Computed values

isolated neutral C–Ge atom pair, lowest electronic state found, head-on collision, by centre-of-mass energy by scalar-relativistic LDA (remark: not checked against measurements) -> classical turning point at 1 eV 1.303 Å, classical turning point at 3 eV 1.255 Å, classical turning point at 10 eV 1.143 Å, classical turning point at 30 eV 0.975 Å, classical turning point at 100 eV 0.741 Å, classical turning point at 300 eV 0.544 Å
B20 CoSi (space group P213), Rh on Co's site by GGA-PBEsol (remark: not checked against measurements) -> relaxation volume 5.1 Å3, slope of the defect formation energy versus biaxial strain in the (001) plane (tensile positive) -94 meV/%, dE_f/dε (uniaxial stress ∥ [100], tensile ε > 0) -34 meV/%
Ir(MeCp)(cod) adsorbed on Ir(111) precovered with 1.2 (MeCp) per nm², 1.61 nm² cell, cod: 1,5-cyclooctadiene by rev-vdW-DF2 (remark: this method missed its lab check on clean surfaces; it binds differently on the clean surface) -> change in E_ads with respect to the pristine surface (positive = less strongly bound) 0.15 eV
4H-SiC, lithium on the silicon site, on the 2a site with 4 C neighbours at a mean 1.88 Å by DD-RSH-CAM (remark: a charge may not be stable) -> ZPL (h⁺ capture at q = -2) 1.67 eV, E_rel (h⁺ capture at q = -2) 0.37 eV, ⟨ħω⟩ (h⁺ capture, initial q = -2) 77 meV, lower limit on the Huang–Rhys factor for hole capture by a center of charge -2 4.8, classical hole capture barrier from the configuration coordinate diagram (initial charge -2) 1.15 eV, vertical emission energy for radiative hole capture by the -2 state 1.30 eV
rock salt GaN with Zn on 8.33% of the cation sites and Si on 8.33% of the cation sites, stress-free, one quasi-random Ga40Zn4Si4N48 cell by r²SCAN (remark: not checked against measurements) -> a 4.204 Å
the reaction AlH2(MeCp)* → AlH2* + (MeCp)* on Al/Sc-terminated Al3Sc(111) by r2SCAN+rVV10//rev-vdW-DF2 (remark: the same calculation in rev-vdW-DF2 missed its lab check; DFT didn't follow the whole path) -> forward barrier Ea,fwd, referenced to the adsorbed reactant 0.43 eV, apparent activation energy relative to the gas-phase reactant -1.53 eV
bare Cu(111) vs. a-SiO2 (4.1 OH/nm²), initial uptake of tetrakis(ethylmethylamido)hafnium after the inhibitor acetic acid (100 Pa; a full layer wherever it stays), precursor at 10 Pa by transition-state theory on optB88-vdW//r2SCAN+rVV10 (no better than guessing on published processes) (remark: r2SCAN+rVV10 missed its lab check on sticking probabilities; first steps on ideal surfaces, not a film's selectivity; one patch of a glass that a learned potential made; the slab has a lower form; this approach missed its lab check on selectivity; uptake on Cu(111) is rough; uptake on SiO2 is rough) -> lg of the substrate-to-substrate uptake rate ratio, Cu(111) divided by SiO2, T = 150 °C -24.5
gas-phase reaction between OsO4 and H2 yielding the addition product OsO2(OH)2 by ωB97X-D3(BJ) -> cleaved H-H bond distance in the product 3.01 Å, H–H Mayer bond order in the product (cleaved bond) 0.00, H-O distance (shorter new bond in the product) 0.97 Å, H-O Mayer bond order (shorter new bond in the product) 0.97, H-O distance (longer new bond in the product) 0.98 Å, H-O Mayer bond order (longer new bond in the product) 0.95
Sn in place of one Mo atom 4.4 Å below the Mo(110) surface by rev-vdW-DF2 (remark: this method missed its lab check on pure metals) -> ΔE_sub for host + α-Sn(s) → Sn-substituted host + Mo(s) 0.66 eV
substrate-free HfO2 film 5 cation layers thick, cut parallel to the (101) plane of the tetragonal P42/nmc crystal, indexed on a 3.6 × 3.6 × 5.2 Å cell, with 1 HCl taken up on each face per 45 Å² cell by one-shot HSE06 on r2SCAN+rVV10 orbitals and geometries (remark: not checked against measurements; sensitive to the arrangement of H; the k-mesh can miss a band edge) -> energy from the valence band maximum to the vacuum level (average of both surfaces) 8.37 eV, electron affinity averaged over both surfaces 2.41 eV, theoretical E_gap (counting any surface states) 5.96 eV
the aqueous equilibrium [WO(C4H4O6)(OH)2(H2O)] ⇌ [WO2(C4H4O6)(OH)]⁻ + H2O + H⁺, ligand, in any protonation state: L-tartrate by PBE0-D3(BJ)/SMD//B3LYP-D4 with 12 explicit outer waters (remark: the same calculation in ωB97M-V/SMD missed its lab check; the method's mean absolute error on like measurements is 2.2 log units) -> negative base-10 logarithm of the acid dissociation constant at 25 °C -1.2
first transition state in the aqueous cleavage of the Si-N bond of Si(NH2)2(OH)-NHSiH3 (a cluster model of silicon nitride) by acid hydrolysis with H3O⁺, 3 further explicit waters, etchant at 1 mol/L, associative path; at this point: Si-O forms by ωB97M-V/SMD//B3LYP-D4 -> Si-N Wiberg bond order (bond to the leaving group) 0.79, IAO charge on the central Si atom 1.80 e, IAO atomic charge on the departing N atom -1.20 e, Wiberg bond index of the forming Si–O bond 0.16
La2RhIn8 (space group P4/mmm, #123), r2SCAN structure by GGA-PBEsol -> ballistic conductance per unit area across the (001) plane 0.280 ×10¹⁵ S/m², ballistic conductance per unit area across the (100) plane 0.464 ×10¹⁵ S/m², ballistic conductance per unit area across the (110) plane 0.486 ×10¹⁵ S/m², ballistic conductance per unit area across the (101) plane 0.453 ×10¹⁵ S/m², ballistic conductance per unit area across the (111) plane 0.474 ×10¹⁵ S/m²
polar orthorhombic (Pca21) ZrO2 with Ge on 6.25% of the cation sites and uncompensated vacancies on 1.56% of the O sites, stress-free, one quasi-random Zr30Ge2O63 cell, uniform polarization reversal with oxygen crossing the cation planes, through Pbcm by GGA-PBEsol (remark: the same calculation in r2SCAN+rVV10 missed its lab check; real films switch at far lower fields) -> intrinsic Ec from the steepest slope of the path (forward) 14.1 MV/cm, Ec,int from the path's maximum slope, backward direction 14.3 MV/cm
CHC(C)C(a) → CHCC(a) + C(a) on the ruthenium (10-15) surface by harmonic transition-state theory on optB88-vdW//rev-vdW-DF2 (remark: the same calculation in rev-vdW-DF2 missed its lab check on barriers) -> log10(k1/s⁻¹), forward step, T = 200 °C 6.4, log10(k1/s⁻¹), forward step, T = 300 °C 7.6, log10(k1/s⁻¹), forward step, T = 400 °C 8.5, lg(k_rev/s⁻¹) at 300 °C, site-normalised, unit coverages -3.2
electron-induced dipolar dissociation (DD) of an isolated Ga(NH3) molecule into [NH3]⁺ and Ga⁻ by ωB97M-V//ωB97X-D3(BJ) (remark: not checked against measurements; an atom's spin-orbit lowering may be too small) -> thermochemical threshold at 0 K 10.26 eV
amorphous SiO2 with 4.1 OH per nm², reaction [C4H7O2]* + MoO2Cl2 → Cl* + [C4H7O2]MoO2Cl at a full inhibitor layer of butanoic acid (bound by nPrCOOH + OH* → C4H7O2* + H2O; 3.4 per nm²), less one molecule per cell,, 1.45 nm² cell by HSE06-D3(BJ)//r2SCAN+rVV10 (remark: not checked against measurements; one patch of a glass that a learned potential made; the separated products may be too high; the slab has a lower form) -> ΔE_rxn (separated reactants → separated products) 0.75 eV
gas-phase EI fragmentation GaH2(OH) + e⁻ → [GaH(OH)]⁺ + H + 2e⁻ by PBE0-D3(BJ)//ωB97X-D3(BJ) (remark: not checked against measurements) -> thermochemical threshold at 0 K 10.51 eV
ZnTe (space group F-43m), slip by 1/2[1-10] on (111), in the glide set by LDA on r2SCAN geometries (remark: not checked against measurements) -> unstable stacking fault energy γ_usf with relaxation only normal to the slip plane 2214 mJ/m²
bare (0001) surface of α-Al2O3, ordered monolayer of the phosphonic acid C6H6F9O3P (R-PO(OH)2 → RPO3H* + H*, R = 1H,1H,2H,2H-perfluorohexyl, H* on a surface anion) by r2SCAN+rVV10 on rev-vdW-DF2 geometries (remark: not checked against measurements; a small difference, which magnifies errors; at one density or more, protons moved, so the layer isn't quite the equation's product; at one density or more, includes a rearrangement of the surface) -> energy change per molecule added on taking the packing density from 2.04 to 2.56 per nm² (negative if energy is released) -6.4 eV, energy change per molecule added on taking the packing density from 2.56 to 3.41 per nm² (negative if energy is released) -2.1 eV
the reactant complex of the gas-phase ligand exchange TiF4 + Al(C2H5)3 → Ti(C2H5)F3 + Al(C2H5)2F, singlet by r2SCAN-D4//ωB97X-D3(BJ) (remark: not checked against measurements) -> 298 K enthalpy referenced to the isolated reactants -27.6 kJ mol⁻¹
elementary step TiBr2(ads) + H(ads) → TiBr(ads) + HBr(ads) on the Al-terminated (110) surface of Al3Ti by RPBE//rev-vdW-DF2 -> activation energy relative to the separately adsorbed reactants 1.78 eV
gas-phase dissociative ionization e⁻ + Ru(chd)(CO) → Ru(chd)⁺ + CO + 2 e⁻, chd: 1,3-cyclohexadiene by r2SCAN-D4//ωB97X-D3(BJ) (remark: not checked against measurements) -> thermochemical threshold at 0 K 8.73 eV
ZnMe2 adsorbed on bare bixbyite In2O3(111), coverage 0.56 per nm², intact by r2SCAN+rVV10 (remark: at best metastable, as a reacted form is lower in r2SCAN+rVV10) -> shortest bond length between an Zn atom of the adsorbate and an O atom of the surface 2.07 Å, largest adsorption-induced change in Zn-C bond length 0.114 Å